Computed values

DD-RSH-CAM predicts that silver incorporated on the titanium sublattice in rhombohedral BaO3Ti has a lowest charge state that is stable of -3 e. r2SCAN with HSE06 band edges predicts that an interstitial chlorine atom in zircon (O4SiZr) (remark: a lower state may be missing; the carriers may be the host's own; a charge may not be stable; a further charge may be stable) has a lowest charge state that is stable of -2 e. HSE06 predicts that interstitial N in GaAl3P4 (space group P-43m) (an ordered alloy) (remark: a lower state may be missing; this method missed its lab check) has a lowest charge state that is stable of -1 e. DD-RSH-CAM gives platinum incorporated on the hafnium sublattice in hafnon (HfO4Si) (remark: a further charge may be stable) a lowest charge state that is stable of -4 e.